Calculated properties

With harmonic transition-state theory on r²SCAN+rVV10//rev-vdW-DF2, we obtain for CH3CHOH* dissociation to CH2CHOH* + H* at the (0001) surface of ruthenium (remark: the same calculation in rev-vdW-DF2 missed its lab check on barriers) a log10 of the forward rate constant in s⁻¹ (200 °C) of 10.0, a log10 of the forward rate constant in s⁻¹ (300 °C) of 10.6, a log10 of the forward rate constant in s⁻¹ (400 °C) of 11.0 and a log10 of the backward rate constant in s⁻¹ (300 °C, per site at unit coverages) of 5.2.